ωB97M-V/SMD//B3LYP-D4 predicts that the aqueous cleavage of the Ge-Ge bond of Ge(OH)3-GeH3 (a cluster model of germanium) by HF with H3O⁺ (3 further explicit waters, etchant at 1 mol/L, its parts already together, an alternative to the lowest path found, associative path) (remark: this method missed its lab check; ωB97M-V's barriers for Ge and SiGe are far above those from measured etch rates) has a Gibbs energy barrier at 25 °C (largest rise from the reactants or any minimum reached first) of 179.4 kJ/mol.
ωB97M-V/C-PCM//B3LYP-D4 gives the reaction SiH(SiH3)2-SiH3 + H2O (Si-Si cleavage, aqueous, Si cluster model) (direct reaction in pure water with 2 more waters included explicitly, no intermediate adduct) (remark: this method missed its lab check) a Gibbs energy barrier at 25 °C (largest rise from the reactants or any minimum reached first) of 161.8 kJ/mol and a log10 of the Eyring rate per bond in s⁻¹ (25 °C, in pure water) of -15.6.
r2SCAN-D4/SMD//B3LYP-D4 gives neutral Zr–O bond hydrolysis in Zr(OH)F2–OZr(OH)3 (ZrO2 cluster model) in water (extra explicit H2O: 3, medium: pure water, reaction: hydrolysis) (remark: this method missed its lab check; the metal has fewer neighbors than in many solids, so may react far more easily than its film; the metal may hold too few waters; ωB97M-V's barriers on metals are below measured ones; forms with a further bridge, which can be much lower, were left out) a Gibbs energy barrier at 25 °C (largest rise from the reactants or any minimum reached first) of 46.0 kJ/mol and a log10 of the Eyring rate per bond in s⁻¹ (25 °C, in pure water) of 4.7.
LC-ωPBE-D3(BJ)/SMD//B3LYP-D4 gives the aqueous oxidation of the Cd-S bond of Cd(OH)(H2O)2-SH (a cluster model of CdS) by H2O2 (3 further explicit waters, etchant at 1 mol/L, multistep oxidation) (remark: this method missed its lab check; the metal has fewer neighbors than in many solids, so may react far more easily than its film; the metal may hold too few waters; ωB97M-V's barriers on metals are below measured ones) a Gibbs energy barrier at 25 °C (largest rise from the reactants or any minimum reached first) of 150.3 kJ/mol and a log10 of the Eyring rate per bond in s⁻¹ (25 °C, 1 mol/L of etchant) of -13.5.
PBE0-D3(BJ)/SMD//B3LYP-D4 gives aqueous-phase Si-O bond scission by H3PO4 in the SiGe oxide model cluster SiF3-OGe(OH)3 (3 additional explicit water molecules, 1 M etchant, associative mechanism) (remark: this method missed its lab check) a Gibbs energy barrier at 25 °C (largest rise from the reactants or any minimum reached first) of 41.0 kJ/mol and a log10 of the Eyring rate per bond in s⁻¹ (25 °C, 1 mol/L of etchant) of 5.6.
ωB97M-V/C-PCM//B3LYP-D4 gives the aqueous cleavage of the B-F bond of [BF3-F]⁻ by water (helped by HF) (3 further explicit waters, etchant at 1 mol/L, direct path with no adduct) (remark: this method missed its lab check) a Gibbs energy barrier at 25 °C (largest rise from the reactants or any minimum reached first) of 139.8 kJ/mol and a log10 of the Eyring rate per bond in s⁻¹ (25 °C, 1 mol/L of etchant) of -11.7.
PBE0-D3(BJ)/SMD//B3LYP-D4 predicts that Ga–As bond oxidation in Ga(OH)2(H2O)-AsH2 (GaAs cluster model) by aqueous H2O2 (extra explicit H2O: 6, etchant: 1 mol/L, reaction type: multistep oxidation) (remark: this method missed its lab check; the metal has fewer neighbors than in many solids, so may react far more easily than its film; the metal may hold too few waters; ωB97M-V's barriers on metals are below measured ones) has a Gibbs energy barrier at 25 °C (largest rise from the reactants or any minimum reached first) of 99.1 kJ/mol and a log10 of the Eyring rate per bond in s⁻¹ (25 °C, 1 mol/L of etchant) of -4.6.
r2SCAN-D4/SMD//B3LYP-D4 predicts that the aqueous cleavage of the Si-O bond of Si(OH)2-O in the ring Si(OH)2O(SiH2O)3 (a cluster model of SiO2) by H2F3⁻ (3 further explicit waters, etchant at 1 mol/L, associative path) (remark: this method missed its lab check) has a Gibbs energy barrier at 25 °C (largest rise from the reactants or any minimum reached first) of 31.1 kJ/mol and a log10 of the Eyring rate per bond in s⁻¹ (25 °C, 1 mol/L of etchant) of 7.3.